First-principles data

Within HSE06 ΔSCF on r²SCAN+rVV10 geometries, a surface Hf atom (bonded to 6 O, and to Cl of the adsorbate; 1.6 Å below the adsorbate-free surface's top heavy atom; one of 2 alike) beside intact adsorbed SOCl2 on hydroxylated m-HfO2(-111) with terminal and bridging OH coverages of 2.3 and 2.3 nm⁻² (θ = 0.76 nm⁻²) (remark: its lab check passed, but had no case like this; partly dissociated, with a bond stretched by over 18%; its calibration, in a metal, may not carry over; at best metastable, as a reacted form is lower; less sure for a transition metal in a compound) is found to have a Hf 4f7/2 BE (vs. E_vac of the adsorbate-free surface, one-point calibration to experiment) of 21.50 eV.